Calculated properties

Cu3Au-type MnPt3 by r2SCAN+rVV10 => D(E) averaged from about 0.4 eV below to about 0.4 eV above E_F 0.671 states/eV per atom, spin polarisation in the vicinity of the Fermi level 13.13 %, maximum local spin moment 4.091 μB [observed: ordered moment = 3.6 μB (Cu3Au type, for Mn, 77 K, neutron diffraction and magnetization)]
Hf3TaC2N2 (Cmmm), neutral Hf vacancy (next to 2 C and 4 N), 32-atom cell by GGA-PBEsol => D(E) averaged from about 0.4 eV below to about 0.4 eV above E_F 0.229 states/eV per atom
tetragonal VNi2Zn (P4/mmm), Cd_Zn defect, 1 out of 8 by HSE => D(E) averaged from about 0.4 eV below to about 0.4 eV above E_F 0.442 states/eV per atom
monoclinic Pd5Au2Te (C2/m) by SOGGA => D(E) averaged from about 0.4 eV below to about 0.4 eV above E_F 0.653 states/eV per atom
Heusler ScNi2In, Nb_Sc defect, doped with 25% niobium by GGA-PBEsol => D(E) averaged from about 0.4 eV below to about 0.4 eV above E_F 0.690 states/eV per atom
tetragonal LaIr2GeP (P4/nmm) by optPBE-vdW => D(E) averaged from about 0.4 eV below to about 0.4 eV above E_F 0.561 states/eV per atom
monoclinic ordered Sn0.125Si0.875 (P2_1/m), Ga_Sn defect, 1 out of 8 by HISS => D(E) averaged from about 0.4 eV below to about 0.4 eV above E_F 0.075 states/eV per atom
ScTi3Fe8 (R3m), Cu substituting for Fe (site 1 of 4), 1 in 24 by GGA-PBEsol (remark: doubtful) => D(E) averaged from about 0.4 eV below to about 0.4 eV above E_F 1.081 states/eV per atom, spin polarisation in the vicinity of the Fermi level -11.27 %, total spin magnetic moment of the cell 26.89 μB, maximum local spin moment 1.673 μB
rhombohedral MgAg3Ga3 (R-3) by r²SCAN => D(E) averaged from about 0.4 eV below to about 0.4 eV above E_F 0.227 states/eV per atom
hexagonal BaLaTe2 (P6_3/mmc) by r2SCAN-L => D(E) averaged from about 0.4 eV below to about 0.4 eV above E_F 0.577 states/eV per atom
Hf2NiSi2 (P4/mbm), neutral Ni-on-Si antisite, 30-atom cell by r2SCAN+rVV10 => D(E) averaged from about 0.4 eV below to about 0.4 eV above E_F 0.377 states/eV per atom
trigonal La3Pt9ZnB2 (P-3m1), Cl_B defect, 1 out of 4 by GGA-PBEsol => D(E) averaged from about 0.4 eV below to about 0.4 eV above E_F 0.270 states/eV per atom
tetragonal NiCu4Ag2Zn (P4/mmm) by GGA-PBEsol => D(E) averaged from about 0.4 eV below to about 0.4 eV above E_F 0.369 states/eV per atom, enthalpy of mixing ΔH_mix from the P4/mmm end members NiCu6Zn and NiAg6Zn 54.24 meV atom⁻¹
VCo2NiSi5 (P3m1) by r2SCAN-L => D(E) averaged from about 0.4 eV below to about 0.4 eV above E_F 0.297 states/eV per atom
cubic La4O (Pm-3m) by r2SCAN+rVV10 => D(E) averaged from about 0.4 eV below to about 0.4 eV above E_F 1.087 states/eV per atom
hexagonal LaGaAl (P6_3/mmc), Ge_Ga defect, 1 out of 8 by LDA => D(E) averaged from about 0.4 eV below to about 0.4 eV above E_F 0.616 states/eV per atom
orthorhombic TiIr5 (Cmmm), Ir_Ti⁰ defect, 36-atom supercell by HSE => D(E) averaged from about 0.4 eV below to about 0.4 eV above E_F 0.635 states/eV per atom
Hf8C3N2 (C2/m), B substituting for C (site 2 of 2), 1 in 6 by GGA-PBEsol => D(E) averaged from about 0.4 eV below to about 0.4 eV above E_F 0.379 states/eV per atom
orthorhombic SrCu2O3 (Cmmm) by r2SCAN+SOC => D(E) averaged from about 0.4 eV below to about 0.4 eV above E_F 0.297 states/eV per atom
PdNi2Si2 (P4/mbm), neutral Pd-on-Ni antisite, 30-atom cell by GGA-PBEsol => D(E) averaged from about 0.4 eV below to about 0.4 eV above E_F 0.177 states/eV per atom
tetragonal Hf4CuZn3 (P4/mmm), Hf_Cu⁰ defect, 32-atom supercell by r2SCAN+SOC => D(E) averaged from about 0.4 eV below to about 0.4 eV above E_F 0.712 states/eV per atom
tetragonal Ca6AuAg (I4/mmm), H_i⁰ defect, 32-atom supercell by HISS => D(E) averaged from about 0.4 eV below to about 0.4 eV above E_F 0.679 states/eV per atom
cubic TiTaWMo (F-43m) by r2SCAN-L => D(E) averaged from about 0.4 eV below to about 0.4 eV above E_F 1.227 states/eV per atom
rhombohedral Ti4NbMo3C4 (R3m), Ti_Mo⁰ defect, 24-atom supercell by GGA-PBEsol => D(E) averaged from about 0.4 eV below to about 0.4 eV above E_F 0.783 states/eV per atom
hexagonal La3NiSn (P6_3/mmc), Cd_Sn defect, 1 out of 6 by r2SCAN+SOC => D(E) averaged from about 0.4 eV below to about 0.4 eV above E_F 0.997 states/eV per atom
tetragonal SrRu2GeAs (I4mm), Sr_i⁰ defect, 25-atom supercell by GGA-PBEsol => D(E) averaged from about 0.4 eV below to about 0.4 eV above E_F 0.409 states/eV per atom
Mg3IrZn8 (P3m1) by LDA => D(E) averaged from about 0.4 eV below to about 0.4 eV above E_F 0.270 states/eV per atom
monoclinic Ti3ZnAl (C2/c), In_Al defect, 1 out of 6 by HISS => D(E) averaged from about 0.4 eV below to about 0.4 eV above E_F 0.587 states/eV per atom
monoclinic CaNi4Ga8 (C2/m), Cd_Ga defect (site 3 of 4), 1 out of 16 by r²SCAN => D(E) averaged from about 0.4 eV below to about 0.4 eV above E_F 0.360 states/eV per atom
tetragonal TiNbCN (P4mm) by rVV10 => D(E) averaged from about 0.4 eV below to about 0.4 eV above E_F 0.428 states/eV per atom
hexagonal CaPdNi3B (P6/mmm), Ga_B defect, 1 out of 6 by vdW-DF3-opt2 => D(E) averaged from about 0.4 eV below to about 0.4 eV above E_F 0.582 states/eV per atom
monoclinic Hf2Zr2CN (C2) by GGA-PBEsol => D(E) averaged from about 0.4 eV below to about 0.4 eV above E_F 0.534 states/eV per atom, enthalpy of mixing ΔH_mix from the I-4m2 end members Zr4CN and Hf4CN 1.900 meV atom⁻¹